Calculated properties

r²SCAN gives the cubic AcHO(110) surface (space group F4̄3m) an ionisation energy of 4.29 eV.

r²SCAN gives orthorhombic MgSb₂O (space group Pmna) a magnetization M of 0.00 μB/atom.

PBE0 predicts that CaF2 (space group Fm-3m) has an optical permittivity ε_opt of 2.10, a lowest optical phonon frequency at Γ of 247 cm-1 and a maximum zone-center phonon frequency with LO-TO splitting of 469 cm-1. In experiments on CaF2 (Fm-3m), the electronic permittivity is 2.06 (fluorite, above 10^12 Hz).

r2SCAN+rVV10 predicts that tetragonal ZnBe₃Te₄ (space group I4̄2m) has a density of 5.27 g/cc, a ΔE vs. competing phases of 10 meV/atom and an E_coh of 3.39 eV atom⁻¹.

r2SCAN's bands fitted to HSE06's (with spin-orbit coupling) predicts that antiperovskite Ca₃BiN (space group Pm3̄m) has a HSE06 band gap of the underlying bands, including spin–orbit coupling of 0.63 eV.

the bands' velocities (r2SCAN, with PBEsol's spin-orbit correction) gives rhombohedral Sc₂SbSe (space group R3̄m) (spin-orbit: if heavy) an ω_p (r2SCAN + SOC correction, if any) of 4.13 eV.

Boltzmann equation in the hybrid HSE06 predicts that cubic NiO (temperature: 300) (remark: without scattering by spins) has an orientationally averaged κ_ph at T = 300 K from the BTE with HSE06 force constants of 40.22 W m⁻¹ K⁻¹, a HSE06 Boltzmann-transport lattice thermal conductivity κ_l along the poorest-conducting direction at 300 K of 40.22 W m⁻¹ K⁻¹ and a max-to-min anisotropy ratio of the phonon thermal conductivity at 300 K from HSE06 BTE calculations of 1.00. Measurements on NiO (Fm-3m) find a thermal conductivity of 45 W/(m K) (298 K).

r2SCAN+rVV10 predicts that tetragonal Rb₂AgI (space group P4/mmm) has a magnetization M of 0.00 μB/atom.

HSE gives monoclinic SrCa(O₂)₂ (space group C2) a BTE-calculated a-axis lattice thermal conductivity κ_L at T = 300 K at the HSE06 level of 5.55 W m⁻¹ K⁻¹, a HSE06-BTE κ_l ∥ b at 300 K of 5.34 W m⁻¹ K⁻¹, a κ_L along c at 300 K (HSE06, phonon BTE) of 4.64 W m⁻¹ K⁻¹, a thermal-conductivity-weighted median phonon mean free path at 300 K from HSE06 BTE calculations of 17.6 nm, a Tr(κ_L)/3 of the isotope-pure crystal at 300 K from the phonon Boltzmann equation with HSE06 of 5.27 W m⁻¹ K⁻¹ and a fraction of the scattering of heat-carrying phonons arising from four-phonon (4ph) processes in an HSE06 Boltzmann transport calculation at 300 K of 10.6 %.

r²SCAN predicts that garnet-type Ca₃In₂Si₃O₁₂ has a vertical energy gap from the conduction band edge to the next band up of 1.42 eV, a smallest energy separation to the next band among states near the valence band maximum of 0.00 eV, a minimum eigenvalue of the hole effective-mass tensor of 14.04 m_e, a maximum eigenvalue of the hole effective-mass tensor of 14.04 m_e, an energy separation between the VBM and the opposite-spin valence band edge of 0.00 eV and an energy separation between the highest and second-highest valence bands at the VBM k-point of 0.01 eV.

Boltzmann equation in PET-MAD, on a structure that the potential relaxed and DFT didn't gives tetragonal Al₄GeO₈ (space group P4̄m2) (temperature: 300) an average lattice thermal conductivity at 300 K from the Boltzmann transport equation with a machine-learned potential of 29.69 W m⁻¹ K⁻¹, a MLIP-BTE lattice thermal conductivity κ_L in the best-conducting direction at 300 K of 30.89 W m⁻¹ K⁻¹, a phonon thermal conductivity κ_ph in the direction where it is lowest, from the Boltzmann equation with an ML potential at 300 K of 27.28 W m⁻¹ K⁻¹, an anisotropy factor κ_lat(max)/κ_lat(min) at T = 300 K from the BTE with MLIP force constants of 1.13, an orientation-averaged phonon thermal conductivity at 300 K excluding phonon-isotope scattering (BTE with MLIP force constants) of 30.45 W m⁻¹ K⁻¹ and a mean frequency-normalised phonon linewidth at 300 K from MLIP-based Boltzmann transport of 0.68 %.

r²SCAN predicts that the rhombohedral MnNi₄Ga₃(0001) surface (space group R3̄m) has a surface energy of 1.53 J/m2.

GGA-PBEsol predicts that hexagonal Ti₄TaS₅ (space group P6̄m2) has a formation energy of -1.47 eV atom⁻¹.

r²SCAN gives tetragonal NbAu₄ (space group I4/mmm) a density of 16.70 g/cc, a ΔE vs. competing phases of 3 meV/atom, an E_coh of 4.12 eV atom⁻¹ and a D(E_F) of 0.47 per eV per atom.

r2SCAN+rVV10 gives NiW2Se4Cl2 (space group P-3m1) a computed band gap E_g of 0.27 eV.

r2SCAN+rVV10 gives W2SiTeSe5 (space group P2) a computed band gap E_g of 1.54 eV.